## amorphous In-Ga mixed oxide with a molar In-to-Ga ratio of 1:1, Ga atom (bonded to 4 O; 3.14 Å from the defect) at an O vacancy (charge 0; the missing O was bonded to 2 In and 1 Ga; nearest metals Ga at 1.5 Å, In at 1.7 Å, In at 2.7 Å, Ga at 3.1 Å and Ga at 3.2 Å)
r2SCAN results
remark: not checked against measurements; a learned potential made the glass; with the core hole its sign may differ
initial-state Ga 1s core-level binding energy shift relative to the Ga average in the defect-free film: -0.23 eV
ΔEB(Ga 1s, initial state) with respect to the same site in the defect-free cell: 0.05 eV

## gas-phase conversion of GeH4 to GeH3OCH3 via protonolysis by CH3OH with release of H2
ωB97X-D3(BJ) results
length of the first reactant's germanium–hydrogen bond undergoing reaction: 1.53 Å
Mayer bond order in reactant 1 of the Ge–H bond involved in the reaction: 0.96
atomic charge of Ge in the first reactant from Hirshfeld population analysis: 0.24 e
internuclear distance of the reacting H–O bond in the second reactant: 0.96 Å
Mayer bond order (MBO) of the reactive H–O bond in the second reactant: 0.98

## interstitial N in a stack of amorphous Al2O3 between W(110) electrodes with 6.2 more O per nm², 1.3 Å from the electrode's outer plane at interface 1, 8.8×10¹³ per cm²
PBEsol results
remark: one site in one model; the defect moves or rebonds away from this site
electron transfer to the electrode from the defect (QTAIM/Bader), number of electrons: -1.22
Q_Bader(N): -1.64 e

## Al in Fm-3m, free-standing 1 nm diameter [110] nanowire, 14 atoms per repeat, 300 K, current along the wire, by projection on atomic spheres
r2SCAN results
fraction of the ballistic conductance carried by undercoordinated atoms: 71.0 %

## Ni(acac)2 adsorbed on Al/Ni-terminated NiAl(110) precovered with 1.8 acac per nm², 1.64 nm² cell, acac: acetylacetonate
rev-vdW-DF2 results
shortest bond between an Ni atom of the adsorbate and an Ni atom of the surface: 2.57 Å
smallest bond length between Ni of the adsorbate and Al of the surface: 2.72 Å
smallest bond length between O of the adsorbate and Al of the surface: 1.90 Å
largest C-C bond length inside the adsorbate: 1.52 Å
longest Ni–O bond in the adsorbed species: 2.06 Å
longest C–O bond in the adsorbed species: 1.31 Å

## amorphous InGaZnO4 (a-InGaZnO4), O atom (bonded to 1 In, 1 Ga and 1 Zn; 2.87 Å from the defect) at an O vacancy (charge +2; the missing O was bonded to 3 In and 1 Ga; nearest metals In at 2.2 Å, Ga at 2.4 Å, In at 2.4 Å, In at 2.6 Å and Ga at 3.4 Å)
LAK on r²SCAN geometries results
remark: such values missed their lab check; a learned potential made the glass
¹⁷O QCC (C_Q): 5.12 MHz

## wurtzite aluminum nitride, nearest-neighbor v_N–Si_Al pair, lowest-energy configuration for each charge state
HSE06 results
remark: not checked against measurements
defect relaxation volume in charge state +1 at EF = E_VBM: -2.5 Å3
defect relaxation volume in charge state +1 at EF = E_CBM: 4.5 Å3
biaxial strain coefficient of the formation energy ((001) plane, tensile strain positive) in charge state +1, Fermi energy at the valence-band maximum: 124 meV/%
strain derivative of the defect formation energy for uniaxial stress along [100] (tensile strain positive), charge state +1, EF at the VBM, minimum over defect orientations: 16 meV/%
maximum strain derivative of the defect formation energy over orientations, uniaxial tension along [100], charge state +1, Fermi level at the VBM: 101 meV/%

## splitting of chemisorbed SiBr2Cl2 into adsorbed SiBrCl2 and a bromine adatom on Si-terminated C54-type TiSi2(111)
harmonic transition-state theory on rev-vdW-DF2 results
remark: this method missed its lab check on barriers
log10(kf/s⁻¹) at 200 °C: 8.5
log10(kf/s⁻¹) at 300 °C: 9.3
log10(kf/s⁻¹) at 400 °C: 9.8
log10 of the backward rate constant in site⁻¹ s⁻¹ at 300 °C and unit coverages: 0.2
log10 of the fraction of gas-phase collisions with the surface that lead to reaction at 300 °C: -4.2

## a-HfO2/a-SiO2 between TiN(001) electrodes with 1.7 extra O atoms per nm², added O atom (bonded to 1 Ti at 2.02 Å and 2 Hf at 2.08 to 2.09 Å; 2.0 Å into the amorphous HfO2 from the electrode's outer plane) at interstitial O (2.0 Å into the amorphous HfO2 from the electrode's outer plane) in a stack
r²SCAN ΔSCF results
remark: atoms' shifts narrowly missed their lab check; one small model of the interface; includes a wider rearrangement of the stack; atoms move off their sites; the shift's zero is unsure by a few tenths of an eV
ΔBE(O 1s) vs. the defect-free a-HfO2 average at 3–5.5 Å from the metal: -0.77 eV

## silanol-terminated SiO2(101) in the α-cristobalite structure, αOH = 4.9 OH/nm² (single silanols only), reaction O-H* + AlMe3 → O-AlMe2* + CH4 (first ligand exchange), A = 1.63 nm² per surface cell
transition-state theory on rev-vdW-DF2//r²SCAN+rVV10 results
remark: r2SCAN+rVV10 missed its lab check on barriers
log10 of the surface reaction rate constant in s⁻¹, starting from the adsorbed state, at 400 °C: 10.3

## the gas-phase ion-pair formation e⁻ + FCO → CF⁺ + O⁻ + e⁻
PBE0-D3(BJ)//ωB97X-D3(BJ) results
remark: not checked against measurements
thermochemical threshold Eth(0 K): 15.01 eV

## aqueous half-reaction [CeO(H2O)6]²⁺ + e⁻ ⇌ [Ce(OH)2(H2O)5]⁺
r²SCAN-D4/SMD//B3LYP-D4 with no outer waters and a literature proton hydration energy results
remark: the same calculation in ωB97M-V/SMD missed its lab check; the method's mean absolute error on like measurements is 0.26 V; Ce's f orbital was held fixed, which can move it by several kJ/mol
E°_red (vs. SHE): 0.12 V

## SiGe (F-43m) at 6.25% Pb occupancy of the Si site (1.5×10²¹ Pb atoms per cm³), ordered alloy, periodic dopants in charge state q = 0, undoped lattice parameters from r2SCAN, w/o SOC
TASK on r²SCAN geometries results
remark: the same calculation in HSE06 missed its lab check
calculated doping-induced change in the separation of the host-like conduction and valence band edges: -0.117 eV

## Lu3Ir2Ge3 in Cmcm, r2SCAN structure, axes a < b < c
r2SCAN results
areal ballistic conductance for transport normal to the (001) plane: 0.260 ×10¹⁵ S/m²
areal ballistic conductance for transport normal to the (100) plane: 0.378 ×10¹⁵ S/m²
areal ballistic conductance for transport normal to the (010) plane: 0.245 ×10¹⁵ S/m²
areal ballistic conductance for transport normal to the (110) plane: 0.367 ×10¹⁵ S/m²
areal ballistic conductance for transport normal to the (101) plane: 0.374 ×10¹⁵ S/m²
areal ballistic conductance for transport normal to the (011) plane: 0.246 ×10¹⁵ S/m²

## F in place of one Ru atom 3.0 Å below the Ru(10-10) surface
r²SCAN+rVV10 on rescaled rev-vdW-DF2 geometries results
remark: the same calculation in rev-vdW-DF2 missed its lab check on pure metals
formation energy of substitutional F on the Ru site relative to HF(g) − 1/2 H2(g) and Ru(s): 4.38 eV
solute segregation energy (zero at the corresponding site 4.6 Å deep, negative where this site is more stable): 0.00 eV

## theta-Al2O3 (001) slab model (space group C2/m, 6 cation layers, no substrate), orientation referred to a 11.8 Å × 2.9 Å × 5.6 Å cell, 2×1 periodic cell, after adsorption of 2 H2O per 34 Å² on each face
r²SCAN on r²SCAN+rVV10 geometries results
remark: not checked against measurements; sensitive to the arrangement of H
abs(E_vac(top face) − E_vac(bottom face)): 0.00 eV

## amorphous SiO_x network with stoichiometry x = 1.5 (represented by Si44O66), reaction Si-Si + HF → Si-F + H-Si of one molecule with one Si-Si bond, at one 2.34 Å bond picked as typical, with the attacked Si bonded to 2 O and 2 Si, and the leaving Si to 4 Si at angles of 96°, 97° and 104° to the bond, with the molecule beside it, before it reacts
r²SCAN+rVV10 results
remark: the glass is a bond-switching model
Bader charge on the attacked Si atom: 1.57 e
Bader charge on the leaving Si atom: 0.28 e
Bader charge q of the F from the incoming molecule: -0.82 e
Bader charge on the transferred H atom: 0.74 e

## SiN* on Al-terminated Al3Ti(110)
rev-vdW-DF2 results
Bader net charge Q_ads: -2.29 e
Δφ on adsorption at 1.4 nm² per adsorbate: 0.11 eV
highest harmonic vibrational frequency of the adsorbate: 723 1/cm

## dissociative ionization of gaseous GaH3(C2H4) into GaH2(C2H4) + H⁺ + 2 e⁻ by electron impact
B2GP-PLYP-D3(BJ)//ωB97X-D3(BJ) results
remark: not checked against measurements
thermochemical threshold Eth(0 K): 16.49 eV

## bulk Si (Fd-3m) containing B_Si defects at a site fraction of 1.85% (9.2×10²⁰ cm⁻³), periodic neutral impurities, r2SCAN lattice of the undoped host, spin-orbit coupling neglected
LAK on r²SCAN geometries results
remark: the same calculation in HSE06 missed its lab check
calculated doping-induced change in the separation of the host-like conduction and valence band edges: -0.015 eV

## wurtzite-type AlN with zinc substituted on 8.33% and germanium on 8.33% of the cation sites, zero stress, one Al40Zn4Ge4N48 special quasirandom structure (SQS)
r²SCAN+rVV10 results
remark: this method missed its lab check
thickness-mode electromechanical coupling coefficient kt²: 5.5 %

## β-Si3N4(0001) with 6.0 NH2 and 6.0 NH per nm², etch step (*N)HfF3 + HF(g) → *NH + HfF4(g) (HF breaking the last Hf-N back bond; once the site has reacted with 2 HF; Hf in place of the reacting Si atom; the site also has a dative bond to *NH2), 1.50 nm² cell
r²SCAN+rVV10 results
length of the newly formed N–H bond in the product: 1.01 Å

## O vacancy near the monoclinic-HfO2(001)/amorphous-SiO2 interface, within a-SiO2, 3.4 Å beyond interface 1, first shell of 2 Si
TASK results
remark: one site in one model; the same calculation in HSE06 missed its lab check
ε(+2/0) − E_VBM (monoclinic HfO2): 1.57 eV

## amorphous In-Ga mixed oxide with a molar In-to-Ga ratio of 1:2, O atom (neighbours Ga at 1.87 Å (which has 3 O), In at 2.17 Å (6 O), In at 2.21 Å (6 O); 2.49 Å from the defect) at an O vacancy (charge +1; the missing O was bonded to 1 In and 2 Ga; nearest metals Ga at 1.8 Å, Ga at 2.0 Å, In at 2.3 Å, In at 3.3 Å and Ga at 3.5 Å)
r2SCAN results
remark: a learned potential made the glass; it may ionize in a larger cell; this form is never the stable one in HSE06
atomic s spin population ρs in the PAW sphere: 0.010 electrons
atomic p spin population (PAW sphere): 0.067 electrons

## baddeleyite-type hafnia, Li_i, charge 0, spin 1/2, about C1 symmetry, nucleus: O with 4 Hf at 2.13 to 2.25 Å, 3.82 Å from the atom with the most spin
DD-PBE0 on HSE06 geometries results
remark: this charge is never the stable one
isotropic part of the ¹⁷O hyperfine tensor: -2.98 MHz
b(¹⁷O) in A∥ = a + 2b: -3.65 MHz
nuclear quadrupole coupling constant of ¹⁷O: -0.79 MHz
Voronoi atomic spin population ρ: 0.047 electrons

## gas-phase reaction Al(N(CH3)2)(C2H5)2 → AlH(N(CH3)2)(C2H5) + C2H4
ωB97M(2)//PBE0-D3(BJ) results
remark: the same calculation in ωB97M-V missed its lab check
reaction enthalpy at 298 K: 116.5 kJ mol⁻¹

## TiO2 in the rutile structure with Ge occupying 1 of the Ti sites in 8 formula units, epitaxial (001) film, misfit strain +2%, P1 symmetry, a ≤ b in the ideal rutile setting
PBEsol results
remark: not checked against measurements; functionals disagree on whether it's polar; the cell is polar, so this may be a frozen ferroelectric's response; undoped rutile TiO2 comes out much too soft; includes local shifts around the defects
formal-charge ionic polarization: 2.3 μC/cm²

## m-zirconium dioxide, nearest-neighbor H_i–F_i pair, lowest-energy configuration for each charge state
HSE06 results
remark: not checked against measurements
(0/+) level relative to the valence band maximum: 0.97 eV
pressure coefficient of ε(+1/0) − EV: 13 meV/GPa
rate of change with pressure of EC − ET for the (+1/0) level: -17 meV/GPa

## O-vacancy center plus extra N in the near-interface region of the HfO2/Si(001) structure, 0.3 Å into the amorphous HfO2 from interface 1, the upper (001) face of Si against HfO2
HSE06 results
remark: one site in one model; the defect moves or rebonds away from this site; a nearby site is lower; not checked against measurements
dissociation energy to release a free N atom with the Fermi level at the CBM of Si (positive if bound): 7.16 eV

## gaseous bis(1-dimethylamino-2-methyl-2-propoxo)nickel (Ni(dmamp)2), N atom (bonded to 3 C and Ni; one of 2 alike), free molecule
r²SCAN on r²SCAN+rVV10 geometries results
ground-state partial charge on N from Bader analysis: -1.05 e
Bader charge on N in the core-hole state, including the charge of the hole: -1.11 e

## vacuum-separated Hf0.5Zr0.5O2 (101) slab containing 6 cation planes and constructed from the tetragonal structure (space group P42/nmc), indexed on a 3.6 × 3.6 × 5.2 Å cell, Hf and Zr in alternate planes, bare, doped with 1 Si for Hf per 45 Å² cell, dopants in the middle layers
one-shot HSE06 on r²SCAN+rVV10 orbitals and geometries results
remark: not checked against measurements; the k-mesh can miss a band edge
ionization potential (IP) at the face with the higher vacuum level: 7.93 eV
ionization energy of the surface with the lower vacuum level: 7.83 eV
electron affinity of the surface with the higher vacuum level: 2.59 eV
electron affinity χ at the face with the lower vacuum level: 2.49 eV
calculated bandgap (counting any surface states): 5.34 eV

## adatom of Mo on free-standing monolayer MoS2 (2H) under 2% biaxial compression
rev-vdW-DF2 results
remark: the same atoms are lower as another defect; such values missed their lab check
(0/+) level relative to the valence band maximum: 1.04 eV
donor ionization energy (0/+): 0.77 eV
vacuum-aligned ε(+1/0): -5.03 eV
acceptor ionization energy (−/0): 1.40 eV
(−/0) level's depth below the conduction band minimum: 0.41 eV
vacuum-aligned ε(0/-1): -4.67 eV